Simulation summary

* adsorbate-free Cu(111), surface Cu atom (bonded to 9 Cu, and to Cl and Mo of the adsorbate; 0.1 Å above the adsorbate-free surface's top heavy atom) beside intact adsorbed MoO2Cl2, coverage 1.14 per nm²: r2SCAN ΔSCF on r2SCAN+rVV10 geometries (remark: its lab check passed, but had no case like this; partly dissociated, with a bond stretched by over 18%; at best metastable, as a reacted form is lower) core-level Cu 2p3/2 binding energy (from the Fermi level, calibrated to one measured line) 932.60 eV, core-level Cu 2p3/2 binding-energy shift (relative to the substrate's own line) -0.21 eV, initial-state part of the Cu 2p3/2 shift (relative to the substrate's own line) -0.30 eV, final-state (screening) part of the Cu 2p3/2 shift (relative to the substrate's own line) 0.09 eV